With LAK on r2SCAN geometries, we obtain for an O atom (bonded to 1 In, 1 Ga and 2 Zn; 2.47 Å from the defect) at an O vacancy holding one H (charge -1; as H on metal; the missing O was bonded to 3 In and 1 Zn; nearest metals Zn at 1.7 Å, In at 2.0 Å, In at 2.3 Å, In at 2.3 Å and Zn at 3.0 Å) in amorphous InGaZnO4 (remark: such values missed their lab check; a learned potential made the glass; it may ionize in a larger cell; metals trap two of the electrons, and in HSE06 such forms are almost never as stable as charge +1) a ¹⁷O quadrupolar coupling constant C_Q of 3.59 MHz.